[PBEsol ΔSCF on r2SCAN+rVV10 geometries] Al2O3 (amorphous, 7.2 surface OH per nm²), surface O atom (bonded to 3 Al, and to Mg of the adsorbate; 2.6 Å below the adsorbate-free surface's top heavy atom; one of 2 alike) beside intact adsorbed MgCp2, adsorption density 0.90 nm⁻² (remark: its lab check passed, but had no case like this; one small patch, and a learned potential made the glass; the surface is metastable, as it has a lower form; partly dissociated, with a bond stretched by over 18%; a bond of the surface opens): O 1s BE (vs. E_vac of the adsorbate-free surface, one-point calibration to experiment) = 535.89 eV, O 1s BE shift from the substrate signal = -0.15 eV